At the RPBE on rescaled r2SCAN geometries level, Ar migration by the interstitial mechanism in Ru2Al3 (I4/mmm) (remark: not checked against measurements; the small cell strains the interstitial, raising its energy; the small cell strains the saddle, raising its energy; a lower path may have been missed) shows an E_m in the (001) plane (w/o ZPE) of 0.45 eV and a diffusion barrier in the (001) plane with r2SCAN zero-point correction of 0.45 eV.

According to DFT-r2SCAN, diffusion of interstitial phosphorus in Ni₂Al₃ (P3̄m1) (at rest P takes a site of Al and pushes that atom out) (remark: not checked against measurements) has an E_m in the (001) plane (w/o ZPE) of 1.00 eV and a migration energy E_m within the (001) plane including zero-point energy of 0.98 eV.